Calculated properties

rev-vdW-DF2 gives Ir(C2H4)2Cp adsorbed on Ir(211) (remark: an adsorbate's ring lies on the surface, and has nearly left its metal; some starts fell apart, so it may be short-lived) an adsorption zero-point energy difference, adsorbed minus free state of -0.17 eV and an adsorbate net charge from Bader charge analysis of -0.28 e.
ωB97M-V//ωB97X-D3(BJ) predicts that the homogeneous gas reaction RhCl(CO)₂ + GeH₃ → Rh(CO)₂ + GeH₃Cl (abstraction route) (remark: this method missed its lab check on activation energies; the saddle lies below the separated products) has an activation enthalpy ΔH‡ at 298 K for the doublet pathway from isolated reactants of -84.8 kJ mol⁻¹.
r2SCAN+rVV10 gives the band of the symmetric Al-C stretch of CH2 bonded to Al and C (mixed with the Hf-O stretch of OH bonded to Al and Hf; one mode per cell) at the reacting site after the step O-H* + AlEt3 → O-AlEt2* + C2H6 on HfO₂(-111) (monoclinic, hydroxylated, terminal OH 2.3/nm², bridging OH 2.3/nm²) (in-plane cell area of 1.3 nm²) (remark: not checked against measurements; the product may have lower forms) an out-of-plane IR intensity per cell of 0.1 km/mol.
harmonic transition-state theory on RPBE//rev-vdW-DF2 gives the surface reaction Zn(C₂H₅)₂F(ads) + WOF₃(ads) → WO(C₂H₅)F₃(ads) + Zn(C₂H₅)F(ads) on W(110) (remark: an adsorbate has partly split; the path's real top is probably higher; only an estimate, as no saddle converged) a base-10 logarithm of the per-site forward rate constant in s⁻¹ at 200 °C and unit coverages of 0.9, a base-10 logarithm of the per-site forward rate constant in s⁻¹ at 300 °C and unit coverages of 2.9, a base-10 logarithm of the per-site forward rate constant in s⁻¹ at 400 °C and unit coverages of 4.3 and a log10 kb (s⁻¹ per site, unit coverages) at 300 °C of 4.9.
r2SCAN+rVV10 on rev-vdW-DF2 geometries predicts that an ordered monolayer of the silanetriol C12H28O3Si (O-H* + R-Si(OH)3 → O-Si(OH)2R* + H2O, R = dodecyl) on hydroxylated α-Al2O3(1-102), with 4.1 terminal OH and 4.1 bridging OH per nm² (4.11 molecules per nm², 1 per cell) (remark: not checked against measurements; the silanes aren't cross-linked; protons moved, so the layer isn't quite the equation's product) has a ΔE_rxn per molecule (vs uncoated surface + gas, negative if favourable) of -2.86 eV.
CCSD(T)//ωB97X-D3(BJ) predicts that the gas-phase dissociative electron attachment e⁻ + Si(iBu)Cl3 → SiCl3 + iBu⁻ (remark: not checked against measurements) has a thermodynamic threshold energy at 0 K of 3.84 eV.
HSE06 ΔSCF on r2SCAN+rVV10 geometries gives a Hf atom (in C2H3Cl2HfO2; bonded to 2 O and 2 Cl, and to 2 O of the surface) of the adsorbed product of the step O-HfCl3* + AcOH → O-HfCl2(OAc)* + HCl (earlier: HfCl4 binds at O-H and loses Cl as HCl) on (101) surface of α-cristobalite SiO₂ with a single-silanol density of 4.9 nm⁻² (θ = 0.61 nm⁻²) (remark: not checked against measurements; the product may have lower forms; less sure for a transition metal in a compound) a Hf 4f7/2 CLS relative to Hf coordinated to 4 Cl in an isolated HfCl₄ molecule of -0.99 eV.
r²SCAN gives scandium grain-boundary diffusion along the CSL Σ5 (310)[001] symmetric tilt boundary in face-centred cubic rhodium (remark: this method missed its lab check; may depend on the cell's width) a Q along [001] (formation + migration) of 2.13 eV, a Q along [1-30] (formation + migration) of 2.38 eV, a change in diffusion activation energy from bulk to boundary (direction of lowest activation energy) of -1.38 eV and an Ea,gb(min) − Ea,bulk + ΔE_seg of -2.16 eV.